| compound | space group | functional | shear modulus (Hill average) [GPa] | Young's modulus (Hill average) [GPa] | Poisson's ratio (Hill average) | longitudinal speed of sound in a polycrystal [km/s] | transverse speed of sound in a polycrystal [km/s] | elastic Debye temperature [K] |
|---|---|---|---|---|---|---|---|---|
| monoclinic intermetallic Cu2AgZn | Pm | PET-OMAD-S (machine-learned potential) | 40.82 | 110.6 | 0.355 | 4.393 | 2.083 | 294.8 |